{"formula": "4H-ZnS", "case": "initial space group P63mc, form 1", "xc": "SevenNet-l3i5+D3(BJ) (machine-learned potential)", "E_f [eV per atom]": -0.88, "experiment": "ZnS (sphalerite, F-43m): formation enthalpy -206 kJ/mol (298 K)"}